Crystal; Space group; Method; Remark; Result
BiAsSeTe2; R-3m; DFT-HSE06; doubtful: it includes the strain energy of another functional's geometry; formation energy -0.14 eV atom⁻¹
TaRu2Si; P4/mmm; DFT-PBEsol; -; cell volume per atom 13.8 Å³ per atom
SrErIr4; F-43m; DFT-r2SCAN; -; cell volume per atom 18.3 Å³ per atom
TlGaSSe; R3m; r2SCAN+D3(BJ); -; formation energy -0.46 eV atom⁻¹